DFT results

A free-standing (111) nanofilm (thickness 0.67 nm) of cubic Nb (Im-3m, No. 229) ([1-21] transport, 7 ML slab, 300 K) was studied in r2SCAN (remark: not checked against measurements; magnetic here, unlike the bulk, perhaps spuriously; functionals differ widely on its moments), where its width-normalised ballistic conductance for a chemical potential shift of -0.2 eV equals 5.88 G₀/nm, its width-normalised ballistic conductance for a chemical potential shift of -0.1 eV equals 4.25 G₀/nm, its width-normalised ballistic conductance for a chemical potential shift of +0.1 eV equals 4.71 G₀/nm and its width-normalised ballistic conductance for a chemical potential shift of +0.2 eV equals 4.65 G₀/nm.
MgCu4In (F-43m) (averaged over orientations, single crystal with fully diffuse surfaces) was studied in r2SCAN + a Boltzmann size-effect model (remark: not checked against measurements; its bulk resistivity comes from a calculation that missed its lab check), where its film resistivity ρ at t = 5 nm, T = 295 K equals 17.4 μΩ cm, its film resistivity ρ at t = 10 nm, T = 295 K equals 13.2 μΩ cm, its film resistivity ρ at t = 20 nm, T = 295 K equals 10.9 μΩ cm and its film resistivity ρ at t = 50 nm, T = 295 K equals 9.61 μΩ cm.
wurtzite-structure GaN containing 16.7 at.% calcium and 16.7 at.% zirconium relative to total cations (0 GPa, Ga32Ca8Zr8N48 quasirandom supercell, single configuration) was studied in PBEsol (remark: not checked against measurements), where its thickness coupling coefficient kt² equals 7.4 %.
surface-bound Al(CH3)BrCl on aluminum-terminated Al3Ta(110) was studied in RPBE//rev-vdW-DF2 (remark: the same calculation in rev-vdW-DF2 missed its lab check on binding energies), where its Gibbs free energy change on adsorption (harmonic) at 200 °C and 10 Pa equals 0.18 eV, its Gibbs free energy change on adsorption (harmonic) at 300 °C and 10 Pa equals 0.45 eV and its Gibbs free energy change on adsorption (harmonic) at 400 °C and 10 Pa equals 0.72 eV.
Within harmonic transition-state theory on optB88-vdW//rev-vdW-DF2, the dissociation of adsorbed CHNH into adsorbed CNH and H on the Hf/N-terminated HfN(100) surface (remark: the same calculation in rev-vdW-DF2 missed its lab check on barriers; the program warned about an electronic state) is found to have a log10 k_fwd (s⁻¹) at 200 °C of 2.0, a log10 k_fwd (s⁻¹) at 300 °C of 3.9, a log10 k_fwd (s⁻¹) at 400 °C of 5.3 and a log10 of the backward rate constant in site⁻¹ s⁻¹ at 300 °C and unit coverages of 6.5.
the reaction TiBr4(g) + 4/3 Si3H8(g) → TiSi2(s) + 2 SiBr2(g) + 16/3 H2(g) was studied in optB88-vdW//rev-vdW-DF2 (remark: this method missed its lab check, putting depositions too far uphill), where its ΔE_elec of reaction equals 2.67 eV, its free energy change of the reaction at 200 °C, 1 bar of each gas equals -0.28 eV, its free energy change of the reaction at 300 °C, 1 bar of each gas equals -0.83 eV and its free energy change of the reaction at 400 °C, 1 bar of each gas equals -1.38 eV.
N penetration into Ru(0001) (weakest-bound atom of a 10.5 atoms/nm² N adlayer (6 per supercell), from its preferred adsorption site to its preferred subsurface site in the top 2.15 Å, others still adsorbed) was studied in RPBE + harmonic transition-state theory on rescaled rev-vdW-DF2 geometries and vibrations (remark: not checked against measurements; metastable, as a structure with two adatoms bonded lies lower), where its log₁₀ k (T = 200 °C, k in s⁻¹) equals -5.7, its log₁₀ k (T = 300 °C, k in s⁻¹) equals -2.4 and its log₁₀ k (T = 400 °C, k in s⁻¹) equals -0.1.
Within HSE06, nitrogen on the oxygen site neighboring a vacancy on the zinc sublattice (NO–VZn) in monoclinic InGaZnO4 (P2/m, No. 10) (Ga and Zn ordered in rows, charge -2, spin 1/2, on the O site with 2 Ga and 2 Zn at a mean 2.03 Å, about Cs symmetry, nucleus: N with 2 Ga at 1.90 Å and 1 Zn at 1.95 Å, part of the defect and with the most spin) is found to have a PAW-sphere p spin population of the atom of 0.583 electrons.